First-principles data

- Ta3Nb3Sn2 (R32): GGA-PBEsol DOS within ~0.2 eV of EF 1.281 states/eV per atom